Q: What does GGA-PBEsol give for cleavage through a sheet of La on Co sites in the (0001) plane of Co in P63/mmc (4.78 La per nm² or 1 per 4 primitive cells of the plane, neutral cell, cut between atomic planes 1.98 Å apart) (remark: not checked against measurements)?
A: The change in unrelaxed cleavage energy per La atom with respect to the pristine crystal is -1.81 eV, the maximum traction under rigid separation is 24.1 GPa and the relative change in peak traction with respect to the pure crystal is -33.5 %.